Simulation summary

tetragonal Ba2NbSnSe6 (P4/mmm) | r²SCAN (remark: doubtful) | density of states within about 0.2 eV of the Fermi energy: 0.180 states/eV per atom
CoNiCu (Fmm2) | r²SCAN | density of states within about 0.2 eV of the Fermi energy: 0.832 states/eV per atom | Fermi velocity averaged over the Fermi surface: 3.695 10⁵ m/s | spin polarization ratio near the Fermi energy: -64.90 % | maximum site-projected spin moment: 2.043 Bohr magnetons
rhombohedral ordered PbGe0.75Sn0.25 (R3m) | GGA-PBE | density of states within about 0.2 eV of the Fermi energy: 0.202 states/eV per atom
hexagonal W2CO (P-6m2) | WC | density of states within about 0.2 eV of the Fermi energy: 0.507 states/eV per atom | Fermi velocity averaged over the Fermi surface: 5.326 10⁵ m/s
V2WNb2C5 (R-3m), -2% biaxial strain in the (0001) plane | GGA-PBE | density of states within about 0.2 eV of the Fermi energy: 0.471 states/eV per atom
cubic Ta3TiB4 (Pm-3m), on the lattice of Ta3TiC4 | GGA-PBE | density of states within about 0.2 eV of the Fermi energy: 0.217 states/eV per atom
ZrTi3TaN5 (I4mm) | GGA-PBE | density of states within about 0.2 eV of the Fermi energy: 0.404 states/eV per atom
C54 titanium disilicide, +0.75% uniaxial strain along [100] | optB88-vdW | density of states within about 0.2 eV of the Fermi energy: 0.372 states/eV per atom | total energy per atom referenced to zero strain: 0.544 meV/atom | stress along the uniaxial loading direction (positive for tension): 1.745 GPa
trigonal platinum dibismuthide (P31m), -3% biaxial strain in the (0001) plane | LDA (remark: doubtful) | density of states within about 0.2 eV of the Fermi energy: 0.341 states/eV per atom | total energy per atom referenced to zero strain: 18.14 meV/atom
hexagonal Cd2AsI (P-6m2), at 1 GPa | LDA | density of states within about 0.2 eV of the Fermi energy: 0.253 states/eV per atom | Fermi velocity averaged over the Fermi surface: 5.042 10⁵ m/s
NaGaSSe, nanosheet, on the lattice of InGaSSe | GGA-PBEsol | density of states within about 0.2 eV of the Fermi energy: 1.416 states/eV per atom
tetragonal NiCoAl2 (P4/mmm), on the lattice of RuCoAl2 | GGA-PBEsol | density of states within about 0.2 eV of the Fermi energy: 0.517 states/eV per atom | Fermi velocity averaged over the Fermi surface: 4.488 10⁵ m/s | spin polarization ratio near the Fermi energy: 13.85 % | maximum site-projected spin moment: 0.524 Bohr magnetons
monoclinic AgCu5Sn2 (Pm), +1% biaxial strain in the (001) plane | GGA-PBE | density of states within about 0.2 eV of the Fermi energy: 0.269 states/eV per atom
CoAgSi2 (Pmn21), at 6 GPa | GGA-PBE | density of states within about 0.2 eV of the Fermi energy: 0.388 states/eV per atom
Mo2Re2ZnAl (Cm), +1.2% biaxial strain in the (100) plane | GGA-PBEsol | density of states within about 0.2 eV of the Fermi energy: 0.576 states/eV per atom | total energy per atom referenced to zero strain: 4.186 meV/atom | ⟨σ_∥⟩ (tension positive): 3.864 GPa
TiS (P63/mmc), +0.5% uniaxial strain along [0001] | GGA-PBEsol | density of states within about 0.2 eV of the Fermi energy: 0.591 states/eV per atom | Fermi velocity averaged over the Fermi surface: 2.694 10⁵ m/s
hexagonal SbNbBi2I2 (P-6m2) | GGA-PBE | density of states within about 0.2 eV of the Fermi energy: 0.709 states/eV per atom
Pd3Pt3Si2 (Pmmm) | rSCAN | density of states within about 0.2 eV of the Fermi energy: 0.302 states/eV per atom
CeO (Fm-3m) | GGA-PBE (remark: doubtful) | density of states within about 0.2 eV of the Fermi energy: 1.537 states/eV per atom
cubic WRe (Pm-3m) | SCAN | density of states within about 0.2 eV of the Fermi energy: 0.760 states/eV per atom | Fermi velocity averaged over the Fermi surface: 6.968 10⁵ m/s | ħω_p (directional average): 9.054 eV | directionally averaged resistivity–mean free path product: 5.057 10⁻¹⁶ Ω m²
Ga2TeS (P4/mmm), at 2 GPa | GGA-PBEsol | density of states within about 0.2 eV of the Fermi energy: 0.307 states/eV per atom | Fermi velocity averaged over the Fermi surface: 9.657 10⁵ m/s
NbMo (Pm-3m) | LDA | density of states within about 0.2 eV of the Fermi energy: 0.564 states/eV per atom | Fermi velocity averaged over the Fermi surface: 8.682 10⁵ m/s | ħω_p (directional average): 8.584 eV | directionally averaged resistivity–mean free path product: 6.149 10⁻¹⁶ Ω m²
monoclinic ordered Ga0.5Al0.5Sb (Cm) | r²SCAN+rVV10 | density of states within about 0.2 eV of the Fermi energy: 0.378 states/eV per atom
rhombohedral NbMn (R-3m), +1.5% shear strain between [1-100] and [0001] | LDA | density of states within about 0.2 eV of the Fermi energy: 0.951 states/eV per atom | Fermi velocity averaged over the Fermi surface: 4.712 10⁵ m/s | total energy per atom referenced to zero strain: 0.141 meV/atom | shear stress τ: 0.244 GPa